Simulation summary

Task: estimate the DFT-PBEsol result for SrZrSb (space group I4/mmm) (+1.2% biaxial strain in the (001) plane).
Answer: volume 28.9 Å³ per atom

Task: estimate the rev-vdW-DF2 result for V3ZrS3Se5 (space group Cm, monoclinic) (lattice parameters set to Hf3ZrS3Se5 values).
Answer: density of states within about 0.4 eV of the Fermi level 0.681 states/eV per atom, spin polarisation near the Fermi level 80.90 % and largest spin moment on one atom 1.316 μB

Task: estimate the OFR2 result for chromium diarsenide (space group Pnnm, orthorhombic) (remark: not the ground state; doubtful).
Answer: energy relative to the C2/m structure -76.75 meV/atom

Task: estimate the DFT (LDA) result for Ca2PbBr6 (space group P-31m, trigonal).
Answer: volume 30.7 Å³ per atom